| formula | space group | case | method | remark | result |
|---|---|---|---|---|---|
| Y4HfN5(110) slab | I4/m, no. 87 | slab thickness = 5.3 Å | HSE12s | - | density of states within about 0.2 eV of the Fermi level 0.254 states/eV per atom |
| Mg2Zn4S5Te | Cm, no. 8 | - | r2SCAN | - | energy of formation -1.07 eV per atom |
| VW4Si3(101) slab | I4/mcm, no. 140 | slab thickness = 6.4 Å | PBEsol | - | calculated band gap 0.00 eV |
| TlCdAsBr6 | P312 | - | HISS+SOC | - | mean electron mass 0.89 electron masses |
| Sc4AgZn2Al | R-3m, no. 166 | neutral scandium on the aluminum site, 32-atom supercell, referenced to the pure elements | r2SCAN | - | defect formation energy 1.82 eV |
| SrScAgTe3 | P21/m, no. 11 | - | AM05 | - | hole mass (harmonic mean over directions) 0.322 m_e |
| SnSi11 | P31m, no. 157 | neutral silicon monovacancy (site 5 of 5), 36-atom host supercell | r2SCAN | doubtful | net spin moment of the cell 0.499 μB; largest spin moment on one atom 0.117 μB |
| TiNiAl5 | R3m, no. 160 | tantalum dopant on a titanium site, sublattice concentration 1/4 | HSE06 | - | density of states within about 0.4 eV of the Fermi level 0.366 states/eV per atom |
| RuIr4 | R-3m | (10-11) surface, 9.3 Å film | r2SCAN | - | mean distance to the nearest neighbour 2.618 Å; distance between the film's outermost nuclei 8.531 Å; shortest distance between two atoms 2.585 Å |
| W2CrS4Se2 | P3m1, no. 156 | - | r²SCAN+rVV10 | - | lattice constant a 3.176 Å; lattice constant c 19.52 Å |
| In4S3Se3(100) slab | C2, no. 5 | slab thickness = 19.6 Å | HSEsol | doubtful: it includes the strain energy of another functional's geometry | surface energy 0.38 J/m² |
| Li4Sr4BiSb3 | I4mm | - | PET-MAD-S 1.6 (machine-learned potential) | - | energy of formation -1.11 eV per atom |
| CrNiP | P-62m | - | PBEsol | - | density of states within about 0.4 eV of the Fermi level 0.901 states/eV per atom; spin polarisation near the Fermi level -4.29 %; largest spin moment on one atom 1.004 μB |
| Ti4Ta4W3(110) slab | C2/m, no. 12 | slab thickness = 8.9 Å | r2SCAN | - | density of states within about 0.2 eV of the Fermi level 1.169 states/eV per atom |
| CaLa2CoBi | P4/mmm, no. 123 | neutral bismuth interstitial, 30-atom supercell, referenced to the pure elements | r²SCAN+rVV10 | - | defect formation energy 1.69 eV |
| delafossite CuAlO2 | R-3m | Pb substituting for Al, 1 in 13 | OFR2 | - | net spin moment of the cell 0.999 μB; largest spin moment on one atom 0.238 μB |
| SrMg2Pt | R3m, no. 160 | indium dopant on a magnesium site (site 2 of 2), 25% In substitution | PBEsol | - | density of states within about 0.4 eV of the Fermi level 0.540 states/eV per atom |
| LaIrAuGa2(100) slab | P4/nmm, no. 129 | slab thickness = 8.6 Å | PBEsol | - | surface energy 1.19 J/m² |
| V4Mo4Cr | I4/mmm, no. 139 | - | PBEsol | - | bulk modulus 244 GPa |
| Mg9Si5 | P63/m, no. 176 | cobalt dopant on a magnesium site (4-fold site), sublattice concentration 1/18 | TM | - | density of states within about 0.4 eV of the Fermi level 0.296 states/eV per atom |
| Ga3Al2PAs4 | P1 | S substituting for As (site 4 of 4), 1 in 12 | MACE-MPA-0 (machine-learned potential) | - | substitution energy -0.32 eV |
| WCo2Ni | I-4m2, no. 119 | - | PBEsol | - | volume 11.4 Å³ per atom |
| BaSr2CaSb2O | I4mm | (100) surface, 4.9 Å film | LDA | - | calculated smallest direct gap 1.433 eV |
| RuIr7 | Fm-3m, no. 225 | platinum dopant on an iridium site (next to 12 Ir), sublattice concentration 1/28 | r²SCAN+rVV10 | - | density of states within about 0.4 eV of the Fermi level 0.907 states/eV per atom |